Computed values

At the r2SCAN+rVV10 level, triclinic Y2SbO5 in P-1 shows a formation energy of -3.11 eV per atom.
According to r2SCAN, hexagonal CaBi in P63/mmc has a formation energy of -0.94 eV per atom.
At the r2SCAN level, orthorhombic CaPt3O6 in Cmmm shows a formation energy of -1.24 eV per atom.
At the r2SCAN level, tetragonal Sn6Ge in P4/mmm shows a formation energy of 0.24 eV per atom.
At the r2SCAN+rVV10 level, orthorhombic Rb2AuBi in Cmcm shows a formation energy of -0.48 eV per atom.
According to r2SCAN, orthorhombic MgRu5 in Pbcm (ISPIN = 1) has a formation energy of 0.03 eV per atom.
At the r2SCAN level, orthorhombic Nb7B2 in Cmmm shows a formation energy of -0.36 eV per atom.
At the r2SCAN level, orthorhombic NiInGe in Cmce shows a formation energy of -0.15 eV per atom.
According to r2SCAN+rVV10, tetragonal TbInZrS5 in P4/nmm has a formation energy of -1.45 eV per atom.
According to r2SCAN, orthorhombic Mo4N3 in Imm2 (ISPIN = 1) has a formation energy of -0.46 eV per atom.
At the r2SCAN+U level, AlVBO5 in P21/c shows a formation energy of -2.83 eV per atom.
At the r2SCAN+rVV10 level, monoclinic Sn2(PO4)F in P21/c shows a formation energy of -2.12 eV per atom.